DFT results

When a neutral vacant carbon site (site 3 of 7) in Zr4Hf4C7N (No. 8) (relative to the pure elements, supercell of 48 atoms) is calculated with DFT-r2SCAN, the ΔEf is 2.07 eV.

We ran optB88-vdW on a neutral tellurium-on-tin antisite defect in SnGeSeTe (No. 6) (relative to the pure elements, supercell of 32 atoms) (remark: doubtful) and found that its ΔEf is 1.46 eV.

When a neutral vacant copper site in a sheet of CuSO4 (cupric sulfate) (relative to the pure elements, supercell of 24 atoms) is calculated with MACE-MPA-0 (machine-learned potential), the ΔEf is 1.92 eV.

When a neutral vacant tin site in SnMoTi (No. 139) (relative to the pure elements, supercell of 30 atoms) is calculated with DFT-HSE06 (remark: doubtful: it includes the strain energy of another functional's geometry), the ΔEf is 1.65 eV.

When a neutral silicon-on-germanium antisite defect (site 4 of 4) in GeSiC (No. 1) (relative to the pure elements, supercell of 48 atoms) is calculated with PET-OMAD-S (machine-learned potential), the ΔEf is -0.54 eV.

When a neutral interstitial boron atom in epsilon carbide (Fe3C) (relative to the pure elements, supercell of 24 atoms) is calculated with DFT-HSE06 (remark: doubtful: it includes the strain energy of another functional's geometry), the ΔEf is 1.87 eV.

We ran DFT-r2SCAN on a neutral Au vacancy in ZrAuGaSn (Pmmm) (32-atom cell, from the pure elements) and found that its ΔEf is 0.89 eV.

When a neutral H interstitial in Zr2S3 (R-3) (40-atom cell, Zr-rich) is calculated with DFT-r2SCAN, the ΔEf is 0.54 eV.

When a neutral Sc-on-Mg antisite (site 1 of 2) in Mg3Sc4Hf (P4/mmm) (32-atom cell, from the pure elements) is calculated with r2SCAN+D3(BJ)-ATM, the ΔEf is 0.37 eV.

We ran DFT-PBEsol on a neutral Mn vacancy in Sr3Mn2O7 (I4/mmm) (48-atom cell, from the pure elements) (remark: not the ground state; doubtful: the cell isn't fully relaxed) and found that its ΔEf is 7.18 eV.

When a neutral vacant strontium site in SrHfO3 (strontium hafnium oxide) (No. 167) (relative to the pure elements, supercell of 30 atoms) is calculated with DFT-PBEsol (remark: doubtful: the cell's symmetry or starting geometry may have kept it from a lower structure), the ΔEf is 9.10 eV.

We ran rev-vdW-DF2 on a neutral vacant platinum site in PtRhGe (No. 216) (relative to the pure elements, supercell of 24 atoms) (remark: doubtful: it includes the strain energy of another functional's geometry) and found that its ΔEf is 1.22 eV.

When a neutral interstitial oxygen atom in Nb2TiZr3N6 (No. 1) (relative to the pure elements, supercell of 24 atoms) is calculated with BLYP (remark: doubtful: it includes the strain energy of another functional's geometry), the ΔEf is 0.78 eV.

We ran DFT-PBEsol on a neutral Ir vacancy in IrCuAl6 (P4/mmm) (32-atom cell, from the pure elements) and found that its ΔEf is 2.09 eV.

We ran MACE-MPA-0 (machine-learned potential) on a neutral Ta vacancy (14-fold site) in Ta8Pt (I4/mmm) (27-atom cell, Ta-rich) and found that its ΔEf is 2.98 eV.

When a neutral vacant tin site (5-fold site) in Sn3GaPd4Y2 (No. 115) (relative to the pure elements, supercell of 30 atoms) is calculated with PET-MAD-S 1.6 (machine-learned potential), the ΔEf is 1.47 eV.